Compound, Space group, Method, Formation energy from the elements [eV/atom]
V2Ni5Pd, I4/mmm, r²SCAN+rVV10, -0.13
ZrHfCTe, P63mc, PBEsol, -0.98